DFT results

We ran PET-OMat-S (machine-learned potential) on Hf2TeSe [Pc] and found that its bulk elastic modulus is 118 GPa.